| formula | symmetry | functional | result |
|---|---|---|---|
| calcium metatantalate | C2/m | r²SCAN | RMS atomic displacement (Ca, a axis, 298 K) 0.101 Å; root-mean-square displacement of calcium atoms along b at 298 K 0.084 Å; 298 K rms displacement ⟨u_c²⟩^(1/2) of calcium atoms 0.078 Å; RMS atomic displacement (Ta, a axis, 298 K) 0.062 Å; root-mean-square displacement of tantalum atoms along b at 298 K 0.055 Å; 298 K rms displacement ⟨u_c²⟩^(1/2) of tantalum atoms 0.067 Å |
| AgZnGaSe3 | Cm | r²SCAN+rVV10 | RMS atomic displacement (Ga, a axis, 298 K) 0.111 Å; root-mean-square displacement of gallium atoms along b at 298 K 0.110 Å; 298 K rms displacement ⟨u_c²⟩^(1/2) of gallium atoms 0.114 Å; RMS atomic displacement (Se, a axis, 298 K) 0.114 Å; root-mean-square displacement of selenium atoms along b at 298 K 0.123 Å; 298 K rms displacement ⟨u_c²⟩^(1/2) of selenium atoms 0.115 Å |
| NaVO2 | C2/m | r²SCAN+U | RMS atomic displacement (Na, a axis, 298 K) 0.089 Å; root-mean-square displacement of sodium atoms along b at 298 K 0.089 Å; 298 K rms displacement ⟨u_c²⟩^(1/2) of sodium atoms 0.083 Å; RMS atomic displacement (V, a axis, 298 K) 0.059 Å; root-mean-square displacement of vanadium atoms along b at 298 K 0.057 Å; 298 K rms displacement ⟨u_c²⟩^(1/2) of vanadium atoms 0.064 Å |
| AgCuF6 | R-3 | r²SCAN | 298 K rms displacement ⟨u_c²⟩^(1/2) of silver atoms 0.071 Å; 298 K rms displacement ⟨u_⊥c²⟩^(1/2) of silver atoms 0.076 Å; 298 K rms displacement ⟨u_c²⟩^(1/2) of copper atoms 0.071 Å; 298 K rms displacement ⟨u_⊥c²⟩^(1/2) of copper atoms 0.076 Å; 298 K rms displacement ⟨u_c²⟩^(1/2) of fluorine atoms 0.113 Å; 298 K rms displacement ⟨u_⊥c²⟩^(1/2) of fluorine atoms 0.109 Å |
| LiCa2SiN3 | P21/c | r²SCAN | RMS atomic displacement (Si, a axis, 298 K) 0.075 Å; root-mean-square displacement of silicon atoms along b at 298 K 0.067 Å; 298 K rms displacement ⟨u_c²⟩^(1/2) of silicon atoms 0.060 Å; RMS atomic displacement (N, a axis, 298 K) 0.091 Å; root-mean-square displacement of nitrogen atoms along b at 298 K 0.085 Å; 298 K rms displacement ⟨u_c²⟩^(1/2) of nitrogen atoms 0.083 Å |
| SrAu2P4 | Fddd | r²SCAN | RMS atomic displacement (P, a axis, 298 K) 0.113 Å; root-mean-square displacement of phosphorus atoms along b at 298 K 0.116 Å; 298 K rms displacement ⟨u_c²⟩^(1/2) of phosphorus atoms 0.118 Å |
| BiMnSbO6 | P-31c | r²SCAN+U | 298 K rms displacement ⟨u_c²⟩^(1/2) of bismuth atoms 0.074 Å; 298 K rms displacement ⟨u_⊥c²⟩^(1/2) of bismuth atoms 0.078 Å; 298 K rms displacement ⟨u_c²⟩^(1/2) of manganese atoms 0.069 Å; 298 K rms displacement ⟨u_⊥c²⟩^(1/2) of manganese atoms 0.056 Å; 298 K rms displacement ⟨u_c²⟩^(1/2) of antimony atoms 0.070 Å; 298 K rms displacement ⟨u_⊥c²⟩^(1/2) of antimony atoms 0.055 Å |
| YPd2Ge2 | I4/mmm | r²SCAN | 298 K rms displacement ⟨u_c²⟩^(1/2) of yttrium atoms 0.095 Å; 298 K rms displacement ⟨u_⊥c²⟩^(1/2) of yttrium atoms 0.089 Å; 298 K rms displacement ⟨u_c²⟩^(1/2) of palladium atoms 0.103 Å; 298 K rms displacement ⟨u_⊥c²⟩^(1/2) of palladium atoms 0.096 Å; 298 K rms displacement ⟨u_c²⟩^(1/2) of germanium atoms 0.087 Å; 298 K rms displacement ⟨u_⊥c²⟩^(1/2) of germanium atoms 0.093 Å |
| Sr2Ga2S5 | Pbca | r²SCAN | RMS atomic displacement (Sr, a axis, 298 K) 0.101 Å; root-mean-square displacement of strontium atoms along b at 298 K 0.124 Å; 298 K rms displacement ⟨u_c²⟩^(1/2) of strontium atoms 0.106 Å; RMS atomic displacement (Ga, a axis, 298 K) 0.100 Å; root-mean-square displacement of gallium atoms along b at 298 K 0.096 Å; 298 K rms displacement ⟨u_c²⟩^(1/2) of gallium atoms 0.096 Å |
| BeP2 | C2/c | r²SCAN | RMS atomic displacement (Be, a axis, 298 K) 0.081 Å; root-mean-square displacement of beryllium atoms along b at 298 K 0.082 Å; 298 K rms displacement ⟨u_c²⟩^(1/2) of beryllium atoms 0.081 Å; RMS atomic displacement (P, a axis, 298 K) 0.070 Å; root-mean-square displacement of phosphorus atoms along b at 298 K 0.070 Å; 298 K rms displacement ⟨u_c²⟩^(1/2) of phosphorus atoms 0.070 Å |
| Li2UO4 | Pnma | r²SCAN | RMS atomic displacement (O, a axis, 298 K) 0.091 Å; root-mean-square displacement of oxygen atoms along b at 298 K 0.098 Å; 298 K rms displacement ⟨u_c²⟩^(1/2) of oxygen atoms 0.094 Å |
| Ca3As2P | P-62m | r²SCAN+rVV10 | 298 K rms displacement ⟨u_c²⟩^(1/2) of calcium atoms 0.092 Å; 298 K rms displacement ⟨u_⊥c²⟩^(1/2) of calcium atoms 0.092 Å; 298 K rms displacement ⟨u_c²⟩^(1/2) of arsenic atoms 0.086 Å; 298 K rms displacement ⟨u_⊥c²⟩^(1/2) of arsenic atoms 0.093 Å; 298 K rms displacement ⟨u_c²⟩^(1/2) of phosphorus atoms 0.085 Å; 298 K rms displacement ⟨u_⊥c²⟩^(1/2) of phosphorus atoms 0.093 Å |
| ZrCoP | Pnma | r²SCAN | RMS atomic displacement (Zr, a axis, 298 K) 0.054 Å; root-mean-square displacement of zirconium atoms along b at 298 K 0.058 Å; 298 K rms displacement ⟨u_c²⟩^(1/2) of zirconium atoms 0.054 Å; RMS atomic displacement (Co, a axis, 298 K) 0.063 Å; root-mean-square displacement of cobalt atoms along b at 298 K 0.061 Å; 298 K rms displacement ⟨u_c²⟩^(1/2) of cobalt atoms 0.067 Å |
| SnNbMoO6 | P4_2nm | r²SCAN+U | 298 K rms displacement ⟨u_c²⟩^(1/2) of oxygen atoms 0.067 Å; 298 K rms displacement ⟨u_⊥c²⟩^(1/2) of oxygen atoms 0.078 Å |
| K3BiO4 | P-1 | r²SCAN | RMS atomic displacement (O, a axis, 298 K) 0.120 Å; root-mean-square displacement of oxygen atoms along b at 298 K 0.134 Å; 298 K rms displacement ⟨u_c²⟩^(1/2) of oxygen atoms 0.153 Å |
| Pb(OH)I | Pnma | r²SCAN | RMS atomic displacement (H, a axis, 298 K) 0.220 Å; root-mean-square displacement of hydrogen atoms along b at 298 K 0.237 Å; 298 K rms displacement ⟨u_c²⟩^(1/2) of hydrogen atoms 0.198 Å; RMS atomic displacement (I, a axis, 298 K) 0.149 Å; root-mean-square displacement of iodine atoms along b at 298 K 0.141 Å; 298 K rms displacement ⟨u_c²⟩^(1/2) of iodine atoms 0.148 Å |
| potassium neodymium double tungstate | C2/m | r²SCAN | RMS atomic displacement (K, a axis, 298 K) 0.105 Å; root-mean-square displacement of potassium atoms along b at 298 K 0.149 Å; 298 K rms displacement ⟨u_c²⟩^(1/2) of potassium atoms 0.106 Å; RMS atomic displacement (Nd, a axis, 298 K) 0.072 Å; root-mean-square displacement of neodymium atoms along b at 298 K 0.069 Å; 298 K rms displacement ⟨u_c²⟩^(1/2) of neodymium atoms 0.075 Å |
| Cu2MnAlSe4 | I-4 | r²SCAN | 298 K rms displacement ⟨u_c²⟩^(1/2) of selenium atoms 0.108 Å; 298 K rms displacement ⟨u_⊥c²⟩^(1/2) of selenium atoms 0.108 Å |
| CdZnSi2As4 | I-4 | r²SCAN | 298 K rms displacement ⟨u_c²⟩^(1/2) of arsenic atoms 0.091 Å; 298 K rms displacement ⟨u_⊥c²⟩^(1/2) of arsenic atoms 0.088 Å |
| BaSrMnS3 | Pnma | r²SCAN+rVV10 | RMS atomic displacement (Mn, a axis, 298 K) 0.093 Å; root-mean-square displacement of manganese atoms along b at 298 K 0.095 Å; 298 K rms displacement ⟨u_c²⟩^(1/2) of manganese atoms 0.097 Å; RMS atomic displacement (S, a axis, 298 K) 0.097 Å; root-mean-square displacement of sulfur atoms along b at 298 K 0.099 Å; 298 K rms displacement ⟨u_c²⟩^(1/2) of sulfur atoms 0.099 Å |
| Cs3Ba2USe6 | C2/m | r²SCAN+rVV10 | RMS atomic displacement (Cs, a axis, 298 K) 0.180 Å; root-mean-square displacement of cesium atoms along b at 298 K 0.160 Å; 298 K rms displacement ⟨u_c²⟩^(1/2) of cesium atoms 0.150 Å; RMS atomic displacement (Ba, a axis, 298 K) 0.106 Å; root-mean-square displacement of barium atoms along b at 298 K 0.106 Å; 298 K rms displacement ⟨u_c²⟩^(1/2) of barium atoms 0.132 Å |
| calcium pyroniobate | P-1 | r²SCAN | RMS atomic displacement (O, a axis, 298 K) 0.105 Å; root-mean-square displacement of oxygen atoms along b at 298 K 0.104 Å; 298 K rms displacement ⟨u_c²⟩^(1/2) of oxygen atoms 0.113 Å |
| Sr5Cr2N6 | C2/c | r²SCAN | RMS atomic displacement (Sr, a axis, 298 K) 0.101 Å; root-mean-square displacement of strontium atoms along b at 298 K 0.095 Å; 298 K rms displacement ⟨u_c²⟩^(1/2) of strontium atoms 0.096 Å; RMS atomic displacement (Cr, a axis, 298 K) 0.071 Å; root-mean-square displacement of chromium atoms along b at 298 K 0.074 Å; 298 K rms displacement ⟨u_c²⟩^(1/2) of chromium atoms 0.067 Å |
| Sc3ZrO6 | P2_1/m | r²SCAN | RMS atomic displacement (O, a axis, 298 K) 0.067 Å; root-mean-square displacement of oxygen atoms along b at 298 K 0.070 Å; 298 K rms displacement ⟨u_c²⟩^(1/2) of oxygen atoms 0.067 Å |
| Tl3BS3 | P21/m | r²SCAN | RMS atomic displacement (Tl, a axis, 298 K) 0.222 Å; root-mean-square displacement of thallium atoms along b at 298 K 0.196 Å; 298 K rms displacement ⟨u_c²⟩^(1/2) of thallium atoms 0.201 Å; RMS atomic displacement (B, a axis, 298 K) 0.173 Å; root-mean-square displacement of boron atoms along b at 298 K 0.154 Å; 298 K rms displacement ⟨u_c²⟩^(1/2) of boron atoms 0.153 Å |
| Sr6CaZr(BO3)6 | R-3 | r²SCAN | 298 K rms displacement ⟨u_c²⟩^(1/2) of strontium atoms 0.090 Å; 298 K rms displacement ⟨u_⊥c²⟩^(1/2) of strontium atoms 0.093 Å; 298 K rms displacement ⟨u_c²⟩^(1/2) of calcium atoms 0.080 Å; 298 K rms displacement ⟨u_⊥c²⟩^(1/2) of calcium atoms 0.084 Å; 298 K rms displacement ⟨u_c²⟩^(1/2) of zirconium atoms 0.064 Å; 298 K rms displacement ⟨u_⊥c²⟩^(1/2) of zirconium atoms 0.071 Å |
| La2O(CN2)2 | C2/c | r²SCAN | RMS atomic displacement (La, a axis, 298 K) 0.074 Å; root-mean-square displacement of lanthanum atoms along b at 298 K 0.080 Å; 298 K rms displacement ⟨u_c²⟩^(1/2) of lanthanum atoms 0.078 Å; RMS atomic displacement (C, a axis, 298 K) 0.087 Å; root-mean-square displacement of carbon atoms along b at 298 K 0.091 Å; 298 K rms displacement ⟨u_c²⟩^(1/2) of carbon atoms 0.091 Å |
| Cu2CoO3 | Pmmn | r²SCAN+U | RMS atomic displacement (Cu, a axis, 298 K) 0.065 Å; root-mean-square displacement of copper atoms along b at 298 K 0.080 Å; 298 K rms displacement ⟨u_c²⟩^(1/2) of copper atoms 0.096 Å; RMS atomic displacement (Co, a axis, 298 K) 0.073 Å; root-mean-square displacement of cobalt atoms along b at 298 K 0.081 Å; 298 K rms displacement ⟨u_c²⟩^(1/2) of cobalt atoms 0.090 Å |
| cobalt hydroxybromide | C2/m | r²SCAN+U | RMS atomic displacement (H, a axis, 298 K) 0.179 Å; root-mean-square displacement of hydrogen atoms along b at 298 K 0.160 Å; 298 K rms displacement ⟨u_c²⟩^(1/2) of hydrogen atoms 0.173 Å; RMS atomic displacement (Br, a axis, 298 K) 0.096 Å; root-mean-square displacement of bromine atoms along b at 298 K 0.113 Å; 298 K rms displacement ⟨u_c²⟩^(1/2) of bromine atoms 0.101 Å |
| Ni2ScTaO6 | R3 | r²SCAN+U | 298 K rms displacement ⟨u_c²⟩^(1/2) of nickel atoms 0.069 Å; 298 K rms displacement ⟨u_⊥c²⟩^(1/2) of nickel atoms 0.066 Å; 298 K rms displacement ⟨u_c²⟩^(1/2) of scandium atoms 0.066 Å; 298 K rms displacement ⟨u_⊥c²⟩^(1/2) of scandium atoms 0.064 Å; 298 K rms displacement ⟨u_c²⟩^(1/2) of tantalum atoms 0.057 Å; 298 K rms displacement ⟨u_⊥c²⟩^(1/2) of tantalum atoms 0.056 Å |
| Sr2AgF8 | Immm | r²SCAN | RMS atomic displacement (Ag, a axis, 298 K) 0.102 Å; root-mean-square displacement of silver atoms along b at 298 K 0.077 Å; 298 K rms displacement ⟨u_c²⟩^(1/2) of silver atoms 0.082 Å; RMS atomic displacement (Sr, a axis, 298 K) 0.096 Å; root-mean-square displacement of strontium atoms along b at 298 K 0.093 Å; 298 K rms displacement ⟨u_c²⟩^(1/2) of strontium atoms 0.096 Å |
| caesium hypophosphite | Pnma | r²SCAN | RMS atomic displacement (P, a axis, 298 K) 0.243 Å; root-mean-square displacement of phosphorus atoms along b at 298 K 0.211 Å; 298 K rms displacement ⟨u_c²⟩^(1/2) of phosphorus atoms 0.220 Å; RMS atomic displacement (O, a axis, 298 K) 0.281 Å; root-mean-square displacement of oxygen atoms along b at 298 K 0.192 Å; 298 K rms displacement ⟨u_c²⟩^(1/2) of oxygen atoms 0.270 Å |